[r2SCAN+rVV10] 2×1-reconstructed Si(001), otherwise Cl-terminated, reaction SiHCl3(g) → SiHCl2* + Cl* (dissociative adsorption) at the two atoms of one dimer (bare Si and bare Si), 2.36 nm² supercell: Si-Si bond length of the newly formed bond in the product = 2.36 angstrom, d_Cl-Si (new bond, final state) = 2.07 angstrom